| Formula | Case | Method | C 2p share of the orbital emptied by vertical ionization [%] | Ru 4d share of the orbital emptied by vertical ionization [%] | C 2s share of the orbital emptied by vertical ionization [%] | O 2p share of the orbital emptied by vertical ionization [%] | Share of the orbital emptied by vertical ionization that lies outside the free atoms' occupied shells [%] | Root-mean-square radius of the orbital emptied by vertical ionization [Å] |
|---|---|---|---|---|---|---|---|---|
| gaseous Ru(vtms)(CO)3 | name: tricarbonyl(vinyltrimethylsilane)ruthenium | ωB97M-V//ωB97X-D3(BJ) | 42 | 38 | 8 | 5 | 4 | 2.0 |